Simulation summary

Crystal	Space group	Theory	Bulk elastic modulus [GPa]	experiment
Ni₉PtFeMn	Amm2	PET-OMat-S (machine-learned potential)	188	-
rocksalt TiN	-	DFT-PBEsol	304	bulk modulus 277 GPa